| compound | symmetry | system | functional | remark | result |
|---|---|---|---|---|---|
| Nb4N3 | I4/mmm | Zn on N's site, the lowest of the inequivalent sites, rich limits set by the pure elements or spontaneous vacancies, ignoring other compounds | r²SCAN | not checked against measurements | heat of solution of bulk zinc at the Nb-rich limit 3.87 eV; heat of solution of bulk zinc at the N-rich limit 6.04 eV |
| amorphous Si₄O₅N₂ with one added Sn atom | - | charge +1, Fermi level at the gap centre, ⟨lowest-energy site⟩ averaged over the simulation cells | r²SCAN+rVV10 on r²SCAN geometries | not checked against measurements; a learned potential made the glass; charge or spin leaves the guest in some cells | solution energy relative to bulk Sn 1.30 eV; solution energy relative to a free Sn atom -2.09 eV |
| cubic Mo₃Al | Pm3̄n | Li replacing Al (LiAl), element-rich limits at μi = μi(pure element) or where a vacancy formation energy reaches zero, other compounds neglected | r²SCAN | not checked against measurements | heat of solution of bulk lithium at the Mo-rich limit 1.14 eV; heat of solution of bulk lithium at the Al-rich limit 2.17 eV |
| glassy La₂Si₂O₇ | - | one Kr atom, most favorable site in one cell, center to nearest glass atom 2.49 Å before insertion, shortest contact after insertion 2.70 Å for Kr–O | rev-vdW-DF2 on r²SCAN+rVV10 geometries | not checked against measurements; a learned potential made the glass | solution energy (relative to the free gas, negative if bound) 1.24 eV |
| an extra Ga atom in amorphous Al3O3N | - | charge 0, mean over cells' lowest sites | r²SCAN+rVV10 on r²SCAN geometries | not checked against measurements; a learned potential made the glass; charge or spin leaves the guest in some cells | solution energy relative to bulk Ga 2.71 eV; solution energy relative to a free Ga atom -0.32 eV |
| glassy GeSe₂ | - | one CO2 molecule, most favorable site in one cell, center to nearest glass atom 3.15 Å before insertion, shortest contact after insertion 3.34 Å for C–Se | r²SCAN on r²SCAN+rVV10 geometries | not checked against measurements; a learned potential made the glass | solution energy (relative to the free gas, negative if bound) -0.09 eV |
| AuAl2 | Fm-3m | Sc on Al's site, rich limits set by the pure elements or spontaneous vacancies, ignoring other compounds | PBEsol on r²SCAN geometries | not checked against measurements | heat of solution of bulk scandium at the Au-rich limit -0.79 eV; heat of solution of bulk scandium at the Al-rich limit -0.11 eV |
| tetragonal dititanium nitride | P4₂/mnm | vanadium at an interstitial site | PBEsol on r²SCAN geometries | not checked against measurements | solution energy of V relative to bulk V 4.51 eV |
| hexagonal titanium diboride | P6/mmm | Nb replacing Ti (NbTi), element-rich limits at μi = μi(pure element) or where a vacancy formation energy reaches zero, other compounds neglected | optB86b-vdW on r²SCAN geometries | not checked against measurements; may not be converged with the cell's size | heat of solution of bulk niobium at the Ti-rich limit 0.81 eV; heat of solution of bulk niobium at the B-rich limit -2.48 eV |
| hexagonal rhenium | P6₃/mmc | substitutional Rh impurity (RhRe) | PBEsol on r²SCAN geometries | not checked against measurements | solution energy of Rh relative to bulk Rh -0.52 eV |
| cubic tantalum(IV) carbide | Fm3̄m | Pd replacing Ta (PdTa) | PBEsol on r²SCAN geometries | not checked against measurements | Pd impurity formation energy, referenced to bulk Pd and bulk Ta 4.80 eV |
| amorphous Ge₂As₃Se₅ with one added Ru atom | - | charge +2, Fermi level at the gap centre, ⟨lowest-energy site⟩ averaged over the simulation cells | HSE06 on r²SCAN geometries | not checked against measurements; a learned potential made the glass; the guest binds to a flaw of the glass in some cells; the glass settled further in some cells | solution energy relative to a free Ru atom -4.59 eV |